{"formula": "transition state of fluorine in-diffusion at the (111) surface of rhodium", "case": "the most weakly bound atom of an adsorbed layer of 5.3 F atoms/nm² (3 per cell), with the others left on the surface, between its most stable site on the surface and that 2.15 to 4.3 Å deep", "xc": "rev-vdW-DF2", "height of F above the clean surface's top atoms [Å]": -1.23, "distance from F to the nearest Rh [Å]": 2.00, "distance from F to the nearest other F of the layer [Å]": 3.64, "Bader charge of F [e]": -0.64}